Computed values

Within r2SCAN, a neutral W antisite on the Mn site (W_Mn) in Nb-W-Mn compound NbWMn₄ [F4̄3m] (supercell size: 24 atoms, reference: pure elements) is found to have a defect formation enthalpy ΔHf of 0.27 eV.